First-principles data

molybdenum (110) on top of baddeleyite-type hafnium oxide (111) / r2SCAN+rVV10 (remark: this method failed a lab check: a work of adhesion's change between two substrates) / work of separation 1.75 J/m² / work of adhesion (at most twice the metal's surface energy) 1.75 J/m² / contact angle 119 degrees
LaCuO2 (01-12) with a vanadium nitride (100) overlayer / r2SCAN+rVV10 (remark: this method failed a lab check: work of separation) / work of separation 1.16 J/m²
lanthanum indate (110) with a lithium oxide (111) overlayer / r2SCAN+rVV10 / work of separation 0.85 J/m² / shortest distance across 1.82 Å / interface dipole -0.56 eV
I41/amd YSi2(001) on I4/mmm In(101) / r2SCAN+rVV10 / work of separation 1.27 J/m² / shortest distance across 2.71 Å / contact potential 0.56 eV
Rb2Se3 (010) with a barium tungstate (001) overlayer / r2SCAN+rVV10 / work of separation 0.35 J/m² / shortest distance across 2.88 Å / interface dipole 0.50 eV
V3Sb (110) with a TbZn (110) overlayer / r2SCAN+rVV10 / work of separation 3.47 J/m² / shortest distance across 2.55 Å / contact potential -0.11 eV
lead(II) oxide (100) with a copper indium telluride (110) overlayer / r2SCAN+rVV10 / work of separation 0.24 J/m² / shortest distance across 3.80 Å / interface dipole 0.10 eV
Pnnm In4Se3(010) on Ibam SiSe2(010) / r2SCAN+rVV10 / work of separation 0.19 J/m² / shortest distance across 3.32 Å / interface dipole 0.25 eV